Computed values

| Formula | System | Functional | Shortest nitrogen–hydrogen distance, from the molecule to an inhibitor [angstrom] | Height of the precursor Hf atom above the topmost heavy atom of the undisturbed layer [angstrom] | sum of the Bader net atomic charges over the adsorbed molecule [e] |
|---|---|---|---|---|---|
| clean TiN(100) surface | tetrakis(dimethylamido)hafnium adsorbed on a full inhibitor layer of pyridine (bound by pyridine → C5H4N* + ½ H2; 4.5 per nm²), 1.78 nm² surface unit cell | r²SCAN+rVV10 | 2.37 | 3.7 | 0.01 |